First-principles data

Calculations on HF on a Si(100)-(2×1) slab whose dimer atoms each carry one Cl (coverage 0.85 per nm², intact) with RPA+rSE@PBEsol//r2SCAN+rVV10 (remark: not checked against measurements) yield an energy of adsorption, negative when adsorption is favorable of -0.28 eV.

Calculations on 2H-WS<sub>2</sub> (P63/mmc) doped on the W site to V/(V + W) = 12.5% (2.3×10²¹ cm⁻³) (bulk layered crystal, periodic array of neutral dopants, at the undoped r2SCAN+rVV10 lattice, no spin-orbit coupling) with HSE06 on r2SCAN+rVV10 geometries (remark: this method missed its lab check) yield a calculated shift in bandgap energy from the undoped to the doped crystal (host-like band edges) of -0.264 eV.

Calculations on the gas-phase reaction ZnCl(hmds) → ZnCl + hmds (hmds: bis(trimethylsilyl)amido) with PBE0-D3(BJ) (remark: not checked against measurements) yield a BDE at 298 K of 367.2 kJ/mol and an entropy change of the reaction at 298 K and 1 bar of 186 J/(mol K).

Calculations on the reaction O-H* + HfCl4 → O-HfCl3* + HCl at a full inhibitor layer of acetic acid (bound by AcOH + OH* → C2H3O2* + H2O; 3.4 per nm²) on amorphous WO<sub>3</sub> with 4.1 × 10¹⁴ OH/cm² (model of W native oxide) (1.46 nm² cell, gas at 10 Pa) with transition-state theory on optB88-vdW//r2SCAN+rVV10 (remark: not checked against measurements; from a constrained structure, not a true saddle; one patch of a glass that a learned potential made; with estimated vibrations) yield an Arrhenius E<sub>a</sub> of the reaction from the adsorbed state at 250 °C of 1.60 eV, a decadic logarithm of the rate coefficient in s⁻¹ for reaction out of the adsorbed state at 250 °C of -1.8, a log10(k_−1/s⁻¹) for the reverse step at 250 °C of 3.1 and a log10 of the reaction probability at 250 °C of -6.9.